- Co<sub>9</sub>NbTaTi (P4mm), (100)-plane biaxial strain: +1.6%: PBE calculated band gap 0.0 eV
- ordered Mg<sub>0.5</sub>Hg<sub>0.25</sub>Zn<sub>0.25</sub>O (Amm2): HSE06 calculated band gap 2.0 eV